Simulation summary

At the DFT (PBEsol) level, a substitutional Cu impurity at the Zn site in Y3Zn [No. 123] (1 in 8) shows a density of states within about 0.4 eV of the Fermi energy of 1.238 states/eV per atom.
According to HSE06 hybrid DFT, U2Ni3Al [No. 194] has a density of states within about 0.4 eV of the Fermi energy of 0.602 states/eV per atom, a degree of spin polarisation around EF of 18.06 % and a highest spin moment of any atom of 1.532 μB.
According to r²SCAN+SOC, BaCu2P4 [No. 70] has a density of states within about 0.4 eV of the Fermi energy of 0.149 states/eV per atom.
According to vdW-DF3-opt2, Sr2CaAu2 [No. 127] has a density of states within about 0.4 eV of the Fermi energy of 0.598 states/eV per atom.
According to r2SCAN meta-GGA, a substitutional N impurity at the S site (next to 4 Sc and 2 Sn) in Sc2SnS4 [No. 123] (12.5% N) has a density of states within about 0.4 eV of the Fermi energy of 0.251 states/eV per atom.
According to HSE12, a neutral Si-on-Ni antisite in ScNi2Si [P63/mmc] (32-atom cell) has a density of states within about 0.4 eV of the Fermi energy of 0.238 states/eV per atom.
At the SG4 level, TaPbS2 [Cmcm] shows a density of states within about 0.4 eV of the Fermi energy of 0.354 states/eV per atom.
At the HSE06 hybrid DFT level, neutral W on the Ta site in TaW2Mo5 [No. 139] (32-atom cell) shows a density of states within about 0.4 eV of the Fermi energy of 0.381 states/eV per atom.
At the HSE06 hybrid DFT level, a neutral Nb-on-Ta antisite (next to 8 Ta) in Ta6NbMo [Cmmm] (32-atom cell) shows a density of states within about 0.4 eV of the Fermi energy of 1.019 states/eV per atom.
At the r2SCAN meta-GGA level, a substitutional Mn impurity at the Ti site in TiZnIn2 [No. 123] (12.5% Mn) shows a density of states within about 0.4 eV of the Fermi energy of 0.377 states/eV per atom, a degree of spin polarisation around EF of 6.16 % and a highest spin moment of any atom of 3.961 μB.
According to DFT (PBEsol), a neutral Mo monovacancy in MoCr4 [No. 87] (25-atom cell) (remark: doubtful: the average over energy may be far from the value at the Fermi level itself, and can even change the other way) has a density of states within about 0.4 eV of the Fermi energy of 0.821 states/eV per atom.
At the r²SCAN+rVV10 level, a substitutional Ag impurity at the Co site in dicobalt boride (Co2B) [No. 140] (1 in 16) shows a density of states within about 0.4 eV of the Fermi energy of 0.680 states/eV per atom, a degree of spin polarisation around EF of -62.39 %, a total magnetization of the cell of 19.66 μB and a highest spin moment of any atom of 1.531 μB.
At the r²SCAN+D3(BJ) level, ordered PtSe1.6Te0.4 [No. 2] shows a density of states within about 0.4 eV of the Fermi energy of 0.263 states/eV per atom.
According to HSE06 hybrid DFT, TiTaNb2C3 [No. 160] has a density of states within about 0.4 eV of the Fermi energy of 0.336 states/eV per atom.
According to HISS, V5Ga2Si [No. 69] has a density of states within about 0.4 eV of the Fermi energy of 0.360 states/eV per atom.
At the SCAN level, a substitutional Bi impurity at the Ge site (site 1 of 2) in hexagonal Pd2Ge (16.7% Bi) shows a density of states within about 0.4 eV of the Fermi energy of 0.194 states/eV per atom.
At the HSE12 level, a neutral Ge monovacancy (6-fold site) in IrPtGe2 [No. 11] (32-atom cell) shows a density of states within about 0.4 eV of the Fermi energy of 0.223 states/eV per atom.
At the HSE06 hybrid DFT level, a substitutional S impurity at the P site in hexagonal cuprous phosphide (1 in 6) shows a density of states within about 0.4 eV of the Fermi energy of 0.125 states/eV per atom.
According to HSE06 hybrid DFT, Sc3Rh4Ga [No. 166] (remark: doubtful: the average over energy may be far from the value at the Fermi level itself, and can even change the other way) has a density of states within about 0.4 eV of the Fermi energy of 0.195 states/eV per atom.
At the N12 level, FeSb2O6 [No. 136] shows a density of states within about 0.4 eV of the Fermi energy of 0.251 states/eV per atom, a degree of spin polarisation around EF of -87.04 % and a highest spin moment of any atom of 3.578 μB.
At the r²SCAN+SOC level, a neutral Ti monovacancy (7-fold site) in Ti5Te8 [No. 12] (26-atom cell) shows a density of states within about 0.4 eV of the Fermi energy of 0.625 states/eV per atom.
According to r2SCAN meta-GGA, Y2AuZn [No. 123] has a density of states within about 0.4 eV of the Fermi energy of 0.615 states/eV per atom.
At the r2SCAN meta-GGA level, SrCa2Nb3O9 [No. 164] shows a density of states within about 0.4 eV of the Fermi energy of 0.240 states/eV per atom.
At the HSE06 hybrid DFT level, Ti2W10Al3Cu [Fmm2] shows a density of states within about 0.4 eV of the Fermi energy of 0.585 states/eV per atom and a ΔH_mix relative to TiW5Al2 (P-4m2) and TiW5Cu2 (P-4m2) of 19.10 meV atom⁻¹.